DFT results

crystal; system; functional; remark; CQ(⁵³Cr) [MHz]
zinc-blende GaAs; Cr(Ga), charge 0, spin 3/2, about C3v symmetry, nucleus: Cr with 4 As at 2.46 to 2.47 Å, part of the defect and with the most spin; r2SCAN on HSE06 geometries; not checked against measurements; 25.9